formula; case; functional; remark; result
Y2Si2O7 (amorphous); one Ar atom, at one cell's bottleneck, in a ring of 2 Y, 3 Si and 5 O atoms, centred 1.6 Å from the nearest atom of the undisturbed glass, closest contact Ar to O 2.55 Å, at the transition state; r2SCAN+rVV10; "a learned potential made the glass; bonds of the glass change; a lower path may be missing"; "net charge on the Ar atom by Bader partitioning -0.04 e; Δr_max of the host atoms 1.29 Å; E_strain (glass) 1.37 eV; residual E_strain (gas removed) 0.38 eV"
amorphous LaAlO3; one Ar atom, at one cell's lowest site, centred 2.52 Å from the nearest atom of the undisturbed glass, closest contact Ar to O 2.73 Å, at rest; r2SCAN+rVV10; a learned potential made the glass; "net charge on the Ar atom by Bader partitioning -0.03 e; Δr_max of the host atoms 0.29 Å; E_strain (glass) 0.30 eV"
As2Se3 (amorphous); one Ar atom, at rest in the deepest energy well of a single cell, centered 3.25 Å from the closest atom of the undisturbed matrix, with a closest contact of 3.57 Å between Ar and Se; r2SCAN+rVV10; a learned potential made the glass; "net charge on the Ar atom by Bader partitioning -0.03 e; Δr_max of the host atoms 0.36 Å; E_strain (glass) 0.04 eV"
Na2Si2O5 (amorphous); one Ar atom, at one cell's bottleneck, in a ring of 2 Na, 5 Si and 7 O atoms, centred 1.3 Å from the nearest atom of the undisturbed glass, closest contact Ar to O 2.60 Å, at the transition state; r2SCAN+rVV10; "a learned potential made the glass; bonds of the glass change"; "net charge on the Ar atom by Bader partitioning -0.02 e; Δr_max of the host atoms 2.04 Å; E_strain (glass) 0.72 eV; residual E_strain (gas removed) 0.10 eV"